Computed values

Calculations on a Ga atom (bonded to 4 O at 1.79 to 1.86 Å) in amorphous InGaZnO4 of low density (5.24 g/cm³) (defect-free, quenched sample 3) with LAK on r2SCAN geometries (remark: such values missed their lab check; a learned potential made the glass) yield a gallium-71 quadrupolar coupling C_Q of -16.1 MHz.

Calculations on a Ga atom (bonded to 5 O; 3.75 Å from the defect) at interstitial H (charge -1; as H on metal; nearest metals Ga at 1.6 Å, Ga at 2.1 Å, Ga at 2.8 Å, Ga at 2.8 Å and Ga at 3.5 Å) in Ga2O3 with an amorphous structure with LAK on r2SCAN geometries (remark: such values missed their lab check; a learned potential made the glass; usually not the lowest form at this charge) yield a gallium-71 quadrupolar coupling C_Q of 13.4 MHz.